Calculated properties

AlGaSe₃ [R32, rhombohedral] / MACE-MPA-0 (machine-learned potential) / K_0: 67 GPa
ordered AlSb₀.₂₅As₀.₇₅ [P4̄3m, cubic] / MACE-MPA-0 (machine-learned potential) / K_0: 70 GPa